Simulation summary

| Formula | Symmetry | Functional | ΔE$_{f}$ [eV atom⁻¹] |
|---|---|---|---|
| LiBaCu | P4/nmm | r2SCAN meta-GGA | 0.1 |
| WNi$_{5}$Cu$_{3}$ | Amm2 | r2SCAN meta-GGA | 0.0 |
| AlZr$_{3}$Si$_{2}$Se$_{3}$ | P2$_{1}$/m | r2SCAN meta-GGA | -1.1 |
| Zr2SiTeSe | P4/nmm | r2SCAN meta-GGA | -1.1 |